Calculated properties

Ga3AlN2As2 in Cmm2, neutral Al vacancy (V_Al), 32-atom cell, chemical potentials of the pure elements by RPBE (remark: doubtful: it includes the strain energy of another functional's geometry) -> energy of formation 1.79 eV
CuAu-type NaBi (110) surface, d_slab = 4.8 Å by DFT (PBE) -> surface formation energy 0.28 J/m²
CoAl7 in P-6m2, neutral Al vacancy (V_Al) (site 1 of 4), supercell size: 32 atoms, chemical potential limit: Al-rich by MACE-MPA-0 (machine-learned potential) -> energy of formation 1.58 eV
Ba3ZrSn2O9 in P4/mmm, H substituting for O (site 1 of 4), 1 in 18 by MACE-MPA-0 (machine-learned potential) -> energy of substitution 3.41 eV
TiCrC2 (11-20) surface in R-3m, d_slab = 4.4 Å by DFT-LDA (remark: doubtful: it includes the strain energy of another functional's geometry) -> surface formation energy 3.48 J/m²
Cd2SSe in P4/nmm, As incorporated on the S sublattice (As_S), 1 of 8 replaced by r²SCAN+rVV10 -> energy of substitution 2.33 eV
antifluorite Li2Te in Fm-3m, As incorporated on the Te sublattice (As_Te), dopant: As, 25% by DFT (PBE) (remark: doubtful: the moment doesn't fit the electron count, so bands are partly filled on this k-mesh) -> total spin moment ms of the cell 0.531 Bohr magnetons, largest on-site spin moment 0.203 Bohr magnetons
NaInTe2 in I4/mcm, (101) surface, 10.8 Å film by PBE0@PBE -> calculated energy gap 2.24 eV
Ti4Sb3 in I-43d, Sn incorporated on the Sb sublattice (Sn_Sb), 1 of 12 replaced by optB88-vdW (remark: doubtful: it includes the strain energy of another functional's geometry) -> energy of substitution 0.33 eV
HfZrPt2Se8 in C2/m by PET-MAD-S 1.6+D3(BJ) (machine-learned potential) -> E_form -0.91 eV atom⁻¹
BiSbS2Te in P2/m by DFT-LDA -> V/N 26.2 Å³ per atom
rock-salt RbBr in Fm-3m, (001) surface, 6.8 Å film by DFT (PBE) -> electron affinity (EA) 1.60 eV
HfWSn2Si4O16 in P-4m2 by DFT (PBE) -> E_form -2.32 eV atom⁻¹
PtIn2 in Fm-3m, Bi incorporated on the In sublattice (Bi_In), 1 of 16 replaced by PW91 -> D(E) averaged from about 0.4 eV below to about 0.4 eV above EF 0.426 states/eV per atom
orthorhombic LiMgN (001) surface, d_slab = 7.5 Å by DFT (PBE) -> electron affinity (EA) 2.54 eV
TiPtSe2Te2 in Pm, neutral Ti vacancy (V_Ti), 24-atom cell, chemical potentials of the pure elements by PBE+D3(BJ) -> energy of formation 3.61 eV
TiAl2 (001) surface in Cmcm, d_slab = 7.5 Å by DFT (r2SCAN) -> D(E) averaged from about 0.2 eV below to about 0.2 eV above EF 0.703 states/eV per atom
PbFCl-type YOCl (100) surface, d_slab = 9.8 Å by PBE0@PBE -> ionization potential (IP) 7.50 eV
PtAu in P-6m2 by DFT (r2SCAN) -> D(E) averaged from about 0.2 eV below to about 0.2 eV above EF 0.453 states/eV per atom, mean carrier speed at the Fermi energy 8.151 10⁵ m/s
In3PSb2 in Pmm2 by DFT (r2SCAN) -> mass per unit volume 5.382 g/cm³, average nearest-neighbor distance 2.686 Å, unit-cell parameter a 4.478 Å, unit-cell edge length b 13.48 Å, unit cell dimension c 6.329 Å, avg. distance from Sb to its 4 NNs 2.815 Å
ScAu3 (0001) surface in P6_3/mmc, d_slab = 4.8 Å by DFT (PBE) -> calculated energy gap 0.00 eV
Zn3SSe2 in P63mc, neutral Zn vacancy (next to 3 S and 1 Se), 36-atom cell by DFT (PBE) (remark: doubtful: the moment doesn't fit the electron count, so bands are partly filled on this k-mesh) -> total spin moment ms of the cell 0.625 Bohr magnetons, largest on-site spin moment 0.067 Bohr magnetons
Al3InSb4 in P-43m by PBE0 (remark: doubtful: it includes the strain energy of another functional's geometry) -> alloy formation enthalpy from the F-43m parent compounds InSb and AlSb 5.687 meV atom⁻¹
Si3Ge in P-4m2 by GFN1-xTB (tight binding) -> Debye temperature from elastic constants 451.8 K
Mg4PBr5 in P-62m, (10-10) surface, 6.8 Å film by revPBE+D3(BJ) -> electron affinity (EA) 3.26 eV
Sn3PtSe8 in P-3m1 by r²SCAN+rVV10 (remark: doubtful: two programs disagree under rev-vdW-DF2) -> unit cell dimension c 24.06 Å
CdZnSeTe (11-20) surface in R3m, d_slab = 6.4 Å by DFT (r2SCAN) -> electron affinity (EA) 3.73 eV
TiTaGe2Si2 (100) surface in C2, d_slab = 6.4 Å by DFT (r2SCAN) -> work function φ 4.27 eV
ScAlN2 in P3m1, (11-20) surface, 10.0 Å film by SCAN -> calculated Eg (direct) 2.594 eV
Al3GaAs3Sb in Pm by DFT-LDA (remark: doubtful) -> harmonic average of the effective mass of holes over crystal directions 0.340 mₑ
CrS2 in I-42d by DFT (PBE) -> V/N 24.5 Å³ per atom
PtSeTe in P3m1, neutral Se vacancy, 27-atom cell by DFT (PBE) -> D(E) averaged from about 0.4 eV below to about 0.4 eV above EF 0.333 states/eV per atom